Computed values

| Compound | Symmetry | Theory | Remark | Magnetization M [μB/atom] |
|---|---|---|---|---|
| NdNiRuSb2 | P4/nmm | r²SCAN | 4f moments left out | 0.0 |
| aluminum vanadate (AlVO4) | No. 148 | r2SCAN+rVV10 | - | 0.0 |
| YCu2PbP2 | P-3m1 | r²SCAN | - | 0.0 |
| Sr2TiSiO6 | No. 225 | r²SCAN | - | 0.0 |
| Ba2CuS | No. 164 | GGA-PBE | - | 0.0 |
| Zr3Mn3BAs2 | No. 189 | r²SCAN | - | 0.9 |
| Zr4Cu7Ga4 | No. 215 | r²SCAN | - | 0.0 |
| LiBe4AlN4 | No. 164 | r²SCAN | - | 0.0 |
| Mg2SnSe4 | No. 82 | r2SCAN+rVV10 | - | 0.0 |
| Pd5B | No. 63 | r²SCAN | - | 0.0 |
| ThSnF6 | No. 11 | r2SCAN+rVV10 | - | 0.0 |
| Ba2PbB6O12 | No. 148 | r2SCAN+rVV10 | - | 0.0 |
| La2CuGaSi | No. 63 | r²SCAN | - | 0.0 |
| ScWReO8 | No. 156 | rev-vdW-DF2 | - | 0.0 |
| HfTe3 | P21/m | rev-vdW-DF2 | - | 0.0 |
| KLuO2 | No. 166 | r²SCAN | - | 0.0 |